Calculations on an O atom (bonded to 1 In, 1 Ga and 1 Zn; to 1 In, 1 Ga and 2 Zn without the defect; 1.72 Å from the defect) at interstitial H (charge +1; as a hydroxyl; nearest metals Zn at 2.2 Å, Zn at 2.4 Å, Zn at 2.7 Å, In at 2.7 Å and In at 2.9 Å) in amorphous InGaZnO4 with DFT (r2SCAN) (remark: not checked against measurements; a learned potential made the glass; without the cell's charged background, about 0.2 eV higher per unit of positive charge; with the core hole its sign may differ) yield an initial-state O 1s core-level binding energy shift relative to the O average in the defect-free film of 0.03 eV and an O 1s binding energy shift without final-state effects, relative to the same atom in the absence of the defect of 0.08 eV.